With optB88-vdW, we obtain for As5 P1 V6 (space group No. 189) a mean atomic volume of 15.3 Å³/atom.

With GGA-PBE, we obtain for HfZrSiGeO8 (space group Pm) a mean atomic volume of 11.6 Å³/atom.

With GGA-PBE, we obtain for an ultrathin sheet of ordered WS0.5Se1.5 (space group No. 10) (2 monolayers) a harmonic mean of the directional hole effective masses of 1.083 m₀.

With GGA-PBEsol, we obtain for diiron silicide (Fe2Si) (space group No. 69) a mean atomic volume of 10.4 Å³/atom.

Calculations on the (11-20) surface of YScO3 (space group P3m1) (7.1 Å film) with GGA-PBE yield an E_vac − E_VBM of 4.51 eV.

With r²SCAN, we obtain for a neutral Cu vacancy in CuCr2Se4 (space group Fd-3m) (28-atom cell) a DOS near EF (about ±0.4 eV) of 0.330 states/eV per atom, a spin polarization near the Fermi level of 47.66 %, a total magnetic moment per cell of 20.31 μ_B and a highest spin magnetic moment among all atomic sites of 2.717 μ_B.

With GGA-PBE, we obtain for a neutral Ge interstitial in germanium (Ge) (periodic cell with 32 atoms) (remark: doubtful: the moment doesn't fit the electron count, so bands are partly filled on this k-mesh) a total magnetic moment per cell of 0.616 μ_B and a highest spin magnetic moment among all atomic sites of 0.026 μ_B.

Calculations on SnPt2S6 (space group P-31m) with r2SCAN+D3(BJ) yield a lattice parameter a of 6.177 Å, a lattice parameter c of 5.677 Å, a ρ_calc of 6.207 g/cc, a mean nearest-neighbour (NN) spacing of 2.409 Å and a mean interlayer spacing ⟨d⟩ of 5.677 Å.

With GGA-PBE, we obtain for Tl replacing K in elpasolite Rb2KGaF6 (space group No. 225) (1 out of 4) a lattice parameter a of 9.033 Å, a mean distance between the dopant and its 6 nearest neighbours of 2.601 Å and a volumetric strain based on volume per atom of 1.991 %.

Calculations on C1 Hf4 N2 (1 0 0) (space group No. 139) (11.2 Å thin film) with LDA yield a mean nearest-neighbour (NN) spacing of 2.190 Å, a film thickness (nucleus to nucleus) of 9.066 Å and a shortest interatomic distance of 2.137 Å.

With GGA-PBE, we obtain for antifluorite diberyllium boride (1 1 1) (space group No. 225) (13.2 Å thin film) a DOS near EF (about ±0.2 eV) of 0.382 states/eV per atom.

Calculations on ordered YSc2Al0.5Ga0.5N4 (space group No. 1) with LDA (remark: doubtful: it includes the strain energy of another functional's geometry) yield a mixing energy relative to YSc2AlN4 and YSc2GaN4 in the Cm structure of 0.955 meV per atom.

Calculations on a neutral Br-on-As antisite defect in As1 Br3 Sr3 (space group No. 221) (28-atom host supercell, chemical potentials taken from the elemental phases) with GGA-PBEsol yield a ΔEf of 0.73 eV.

With r2SCAN+SOC, we obtain for Al1 As3 Ga1 In1 (space group No. 186) (remark: doubtful: it includes the strain energy of another functional's geometry) an E_f of -0.46 eV atom⁻¹.

With GGA-PBEsol, we obtain for a neutral Cu-on-P antisite defect in Cu1 P1 Sr1 (space group No. 194) (24-atom host supercell, chemical potentials taken from the elemental phases) a ΔEf of 3.16 eV.

With HSEsol, we obtain for I replacing Se (site 1 of 3) in a sheet of arsenic triselenide (As2Se3) (x_I = 16.7%) (remark: doubtful) an E_vac − E_VBM of 4.50 eV.

With HSE06@PBE, we obtain for Bi replacing Hf in ordered Hf0.5Zr0.5O2 (space group No. 115) (x_Bi = 25%) a calculated widest band gap in the vicinity of the Fermi level of 3.989 eV, a calculated HOMO-LUMO energy gap ΔEHL of 0.716 eV, a total magnetic moment per cell of 1 μ_B and a highest spin magnetic moment among all atomic sites of 0.176 μ_B.

Calculations on ordered Zr0.5Ti0.5Si2 (0 1 0) (space group No. 38) (7.2 Å thin film) with r²SCAN yield a DOS near EF (about ±0.2 eV) of 0.649 states/eV per atom.

Calculations on ordered Hf0.25Ti0.75O2 (space group No. 6) with GGA-PBE yield an E_f of -3.14 eV atom⁻¹.

With rVV10, we obtain for Sb replacing W (next to 6 Se) in ordered W0.5Mo0.5SeTe (space group No. 156) (x_Sb = 16.7%) (remark: doubtful) a total magnetic moment per cell of 0.169 μ_B and a highest spin magnetic moment among all atomic sites of 0.047 μ_B.

With r²SCAN, we obtain for Fe2 Ni1 (1 0 0) (space group No. 12) (12.3 Å thin film) a DOS near EF (about ±0.2 eV) of 0.685 states/eV per atom, a spin polarization near the Fermi level of -59.80 % and a highest spin magnetic moment among all atomic sites of 3.048 μ_B.

Calculations on Sc replacing W in ordered W0.25Mo0.75Se0.5Te1.5 (space group No. 156) (1 out of 4) with rVV10 (remark: doubtful) yield a total magnetic moment per cell of 0.333 μ_B and a highest spin magnetic moment among all atomic sites of 0.058 μ_B.

With r²SCAN, we obtain for Bi1 Li2 Nb1 O6 (11-20) (space group No. 148) (7.8 Å thin film) a surface energy of 1.17 J/m2.

With optB88-vdW, we obtain for an ultrathin sheet of Mo2 S2 Se4 W1 (space group No. 8) (thickness 1 layer) a calculated E_gap of 1.63 eV.